## TiMoS4 (P-6m2), neutral antisite S on the Ti sublattice (S_Ti), 24-site supercell
GFN1-xTB (tight binding) results
remark: doubtful: it relaxed to a cell whose proportions differ from the given one's by over 8%
near-Fermi-level density of states (DOS, window half-width ≈ 0.4 eV): 0.222 states/eV per atom

## Mo2SiGe3 (Pmc21), neutral Ge interstitial, 24-atom cell, from the pure elements
optB86b-vdW results
remark: doubtful: it includes the strain energy of another functional's geometry
defect formation energy: 6.25 eV

## W2MoCrN4 (Cm)
PBEsol results
unit-cell parameter a: 7.399 Å
unit cell dimension b: 2.828 Å
unit cell dimension c: 7.388 Å
mass per unit volume: 12.40 g/cm^3
mean nearest-neighbour (NN) spacing: 2.087 Å
lattice angle β of the conventional cell: 97.77 °

## alpha-PtO2 (P-3m1), sheet, 1 layer
WC results
theoretical min. direct gap: 2.104 eV

## Sr3As2O8 (R-3m), neutral O vacancy (3-fold site), 52-atom cell
r2SCAN results
mean outward relaxation of the nearest neighbours around the defect: -0.177 Å
maximum host-atom displacement: 0.292 Å

## NbAs2(100) (C2/m), 8.2 Å thin film
PBE results
specific surface energy: 1.38 J m-2

## antifluorite Mg2Sn (Fm-3m), (110) surface, 4.8 Å film
PBEsol results
specific surface energy: 0.62 J m-2

## In2GaSb3(100) (I-4m2), 9.0 Å thin film
PBEsol+D3(BJ) results
remark: doubtful: it includes the strain energy of another functional's geometry
specific surface energy: 0.70 J m-2

## MnSb (P6_3/mmc)
r2SCAN results
net spin moment: 1.67 μB/atom
experiment: saturation moment per atom = 1.75 μB (NiAs type, extrapolated to 0 K)

## YIrC2(110) (Amm2), 8.5 Å thin film
PBE results
mean nearest-neighbour (NN) spacing: 1.820 Å
film thickness (nucleus to nucleus): 7.423 Å
shortest interatomic distance: 1.331 Å

## HfTaSe4 (P-3m1), As substituting for Se (next to 3 Hf), 1 in 16
LDA results
remark: doubtful: it includes the strain energy of another functional's geometry
substitution energy E_sub: 1.66 eV

## wurtzite AlP (P6_3mc), Te substituting for P (Te_P), 1 out of 18
PET-OMat-S (machine-learned potential) results
substitution energy E_sub: 0.97 eV

## rammelsbergite (NiAs2) (Pnnm), (010) surface, 5.8 Å film
PBEsol results
mean nearest-neighbour (NN) spacing: 2.303 Å
film thickness (nucleus to nucleus): 4.221 Å
shortest interatomic distance: 2.299 Å

## GaAl4As5 (Cm)
PET-OMat-S (machine-learned potential) results
Hill shear modulus: 39.72 GPa
polycrystalline Young's modulus (Hill): 99.05 GPa
νH: 0.247
theoretical Vickers hardness (Hv, empirical model): 5.998 GPa
aggregate compressional wave velocity VP: 5.514 km/s
S-wave velocity of the polycrystalline material: 3.197 km/s

## ordered AlAs0.25P0.75 (P-43m)
PBEsol results
heat of formation: -0.53 eV per atom

## 2H-SiC
r2SCAN results
Hill shear modulus: 202.4 GPa
polycrystalline Young's modulus (Hill): 468.4 GPa
νH: 0.157
aggregate compressional wave velocity VP: 12.43 km/s
S-wave velocity of the polycrystalline material: 7.924 km/s
Debye temperature (elastic): 1191 K
experiment: SiC (3C, F-43m): Debye temperature = 1200 K; SiC (phase not stated): shear modulus = 192 GPa, Young's modulus = 400 GPa (whisker), Poisson's ratio = 0.17 (dense ceramic), longitudinal speed of sound = 12099 m/s, or 12.099 km/s (ceramic), transverse speed of sound = 7600 m/s (ceramic, 1.8% porosity)